DFT results

Y$_3$TaO$_7$ (Cmcm), ε$_{biax}$ = -2% in the (010) plane | r2SCAN | reciprocal of the direction-averaged inverse hole effective mass: 1.768 m_e | strain-induced change in total energy: 11.96 meV per atom | mean in-plane stress (negative in compression): -7.145 GPa
3R-Lu$_2$CCl$_2$ | r²SCAN+D4 | reciprocal of the direction-averaged inverse hole effective mass: 1.012 m_e
germanium dioxide (I4/m) | r2SCAN (remark: doubtful) | reciprocal of the direction-averaged inverse hole effective mass: 7.049 m_e
BiInSe3 (R3m) | SCAN+rVV10 | reciprocal of the direction-averaged inverse hole effective mass: 0.472 m_e